tetragonal LaSi2 (lanthanum disilicide) in I4_1/amd, no. 141, off-center C on the Si site
functional: LAK + defect scattering theory
remark: not checked against measurements; a host atom left its site as it relaxed
orientationally averaged specific residual resistivity (dilute limit): 24.0 μΩ cm per at.%